When a (110) film of Ta3In (about 7 Å thick, with Mg for the outermost In) is calculated with HSE, the computed band gap is 0.0 eV.